First-principles data

When a Na_Ga center in GaP (optimal growth conditions for doping, Na at -0.58 eV and Ga at -0.61 eV on a chemical-potential scale where the pure elements are 0) is calculated with r²SCAN with HSE06 band edges + a polaron self-interaction correction (remark: not checked against measurements), the ΔEf(q = -1) with the Fermi energy at the VBM is 3.70 eV. We ran r²SCAN ΔSCF on r²SCAN+rVV10 geometries on a C atom (in C12H34N4Zr; bonded to 3 H and N; C-N 1.46 Å; one of 3 alike) of reacted Zr(NEtMe)4 (turned into C12H34N4Zr (with H2 from the slab, on O)) on α-cristobalite SiO₂ (101) with silanol number αOH = 4.9 nm⁻² (single silanols) (adsorbate coverage of 0.61 per nm²) (remark: not checked against measurements; other products may be lower) and found that its C 1s binding energy shift relative to C bonded to 3 H and N in gas-phase TEMAZ is 0.35 eV, its initial-state part of the C 1s shift (relative to C bonded to 3 H and N in gaseous Zr(NEtMe)4) is 0.99 eV and its final-state (screening) part of the C 1s shift (relative to C bonded to 3 H and N in gaseous Zr(NEtMe)4) is -0.64 eV. We ran HSE06 on As on C's site next to a vacancy of C in C [Fd-3m] (charge 0, spin 1/2, about C2h symmetry, nucleus: C with 3 C at 1.51 to 1.54 Å and 1 As at 2.01 Å, with the most spin, mean of 4 alike) and found that its ¹³C isotropic hyperfine parameter a_iso is 60.1 MHz, its axial component b of the carbon-13 hyperfine tensor (A∥ = a + 2b) is 19.8 MHz, its Voronoi spin population of the atom is 0.169 electrons, its integrated s spin density inside the atomic PAW sphere is 0.011 electrons and its spin-up minus spin-down p occupation in the atom's PAW sphere is 0.108 electrons. When the reaction Cl* + H* → HCl(g) (recombinative desorption) at the two atoms of one dimer (Si-Cl and Sn-H) on H/Si(001)-(2×1), H-covered everywhere but the reaction site (periodic surface cell, 2.36 nm²) is calculated with transition-state theory on HSE06-D3(BJ)//r²SCAN+rVV10 with a ωB97M-V cluster correction (remark: r2SCAN+rVV10 missed its lab check on barriers; the products lie above the transition state), the log10(k/s⁻¹) at 400 °C is -3.1, the log10(k/s⁻¹) at 600 °C is 0.6, the log10(k/s⁻¹) at 800 °C is 3.0 and the log10(k/s⁻¹) at 1000 °C is 4.6. When wurtzite GaN with Zn on 4.17% of the cation sites and Si on 4.17% of the cation sites (stress-free, one quasi-random Ga44Zn2Si2N48 cell, lowest unconstrained path found for polarization reversal in 48 formula units) is calculated with LDA (remark: not checked against measurements), the polarisation switching barrier is 121.2 meV per formula unit. We ran PBEsol on the coincidence interface of Al(111) with Al2-terminated α-Al2O3(0001) (matched at 3:1 surface cells, rotated by 30°, Al2O3 strained by 2.8% and 2.8%) (remark: the same calculation in r2SCAN missed its lab check; an idealized interface; the interface's composition is only metastable) and found that its adhesion work is 2.06 J m-2. We ran r2SCAN on Laves phase CsBi2 [Fd-3m] (r2SCAN structure) (remark: without dispersion, so weakly bound layers or chains may lie too far apart) and found that its ballistic-limit conductance per cross-sectional area, current crossing the (001) plane is 0.481 ×10¹⁵ S/m², its ballistic-limit conductance per cross-sectional area, current crossing the (110) plane is 0.490 ×10¹⁵ S/m² and its ballistic-limit conductance per cross-sectional area, current crossing the (111) plane is 0.437 ×10¹⁵ S/m². When the reaction CH₃C(O)OOH + GeHF₃ → CH₃COOH + GeF₃(OH) in aqueous solution (1 M undissociated species in pure water, implicit solvent only) is calculated with r²SCAN-D4/SMD//B3LYP-D4 (remark: checked against only a few measurements), the reaction Gibbs energy ΔrG at 25 °C is -344.0 kJ mol⁻¹. We ran r2SCAN on wurtzite-structure GaN containing 25 at.% magnesium and 25 at.% silicon relative to total cations (zero stress, single Ga₂₄Mg₁₂Si₁₂N₄₈ SQS, monodomain state) (remark: not checked against measurements) and found that its stiffness tensor element c11 is 332 GPa, its stiffness tensor element c12 is 124 GPa, its stiffness tensor element c13 is 97 GPa, its stiffness tensor element c33 is 345 GPa and its stiffness tensor element c44 is 97 GPa. When thermal ALD of PtSi on Si-terminated PtSi(011) (axes b < a < c) from Pt(MeCp)(CH3)3, then SiH3N(CH3)2 (doses: 10 Pa for 2 s then 100 Pa for 10 s, with 5 s purges) is calculated with a mean-field microkinetic model on optB88-vdW//rev-vdW-DF2 (worse than guessing on published processes) (remark: this model missed its lab check; growth from the precursor alone may be false; the model has no sink for the precursor's carbon, so any that stays limits growth; saturation is unsure, as dense layers rebuild the surface; no growth of PtSi, with solid SiC favoured; that may be false, as this functional puts deposition too far uphill), the net growth per cycle of platinum at a deposition temperature of 200 °C is 0.00 atoms/nm² and the net growth per cycle of silicon at a deposition temperature of 200 °C is 0.00 atoms/nm². When the reaction Mo(cyclo[C(CHCH3)CHCHCHCHCH])(PhEt)* → Mo(PhEt)* + cyclo[C(CHCH3)CHCHCHCHCH]* on Mo(111) (PhEt: ethylbenzene) is calculated with RPBE//rev-vdW-DF2 (remark: the barrier may be too low, as DFT didn't follow the whole path), the barrier height from the adsorbed reactant to the transition state is 0.43 eV. When Ca-doped polar orthorhombic ZrO₂ (Pca2₁) with Ca on 3.12% of cation sites and charge-compensating vacancies on 1.56% of O sites ((001) film with εxx = εyy = -2% in the film plane, one quasirandom Zr₃₁CaO₆₃ supercell, monodomain, index 1 for the long axis, index 3 for the polarization direction relative to fluorite) is calculated with r2SCAN (remark: not checked against measurements; functionals disagree widely), the effective piezoelectric coefficient d33,f of a clamped film along the film normal is -1.54 pm/V.